DFT results

DFT (r2SCAN) gives TiMnCaN₃ (space group Cc) a formation energy from the elements of -1.18 eV atom⁻¹.
DFT (r2SCAN) predicts that VCuN₂ (space group I4̄2d) has a ρ of 5.45 g/cm^3, a cohesive energy of the solid of 5.09 eV atom⁻¹ and a D(EF) of 0.033 per eV per atom.